Calculated properties

With r2SCAN meta-GGA, we obtain for the Nb2VWC3 (11-20) surface (space group #160) (slab thickness = 6.1 Å) a N(E) within ~0.2 eV of E_F of 0.510 states/eV per atom.
With r2SCAN meta-GGA, we obtain for a W_Rh center (12-fold site) in Rh2Al5 (space group #194) (1 out of 8) a substitution energy of 3.3 eV.
With PET-OMat-S (machine-learned potential), we obtain for Ca2Ag (space group P-62m) an elastic stiffness c44 of 18.47 GPa, an isotropic Poisson ratio (VRH) of 0.309, a longitudinal acoustic velocity (polycrystalline average) of 3.644 km/s, a transverse acoustic velocity v_T in polycrystalline form of 1.916 km/s and a Θ_D (elastic) of 203.0 K.
Calculations on a Pb_Bi center in Ba5Sn2Bi (space group #69) (1 out of 4) with DFT (PBEsol) yield a N(E) within ~0.4 eV of E_F of 0.583 states/eV per atom.